Co2Mg3Sm4 (space group P2/m, #10) was studied in r2SCAN, where its mean Bader basin volume (Sm) equals 25.1 Å³, its mean Bader basin volume (Mg) equals 24.3 Å³ and its mean Bader basin volume (Co) equals 26.4 Å³.